crystal; system; theory; result
gaseous SiH2BrI⁺; doublet, cation of: bromoiodosilane; ωB97X-D3(BJ); "Si partial atomic charge (Hirshfeld) 0.43 e; Hirshfeld charge per H atom 0.00 e; Br partial atomic charge (Hirshfeld) 0.16 e; I partial atomic charge (Hirshfeld) 0.42 e; Si Hirshfeld spin population 0.01; Hirshfeld spin population per H atom 0.00"
gaseous Si(OH)(OtBu)2; name: bis(tert-butoxo)(hydroxo)silicon; ωB97X-D3(BJ); "Si partial atomic charge (Hirshfeld) 0.38 e; Hirshfeld charge of the hydroxo ligand -0.14 e; Hirshfeld charge on each tert-butoxo ligand -0.12 e; Si Hirshfeld spin population 0.68; integrated spin density on the OH ligand (Hirshfeld partitioning) 0.10; Hirshfeld spin population on each tert-butoxo ligand 0.11"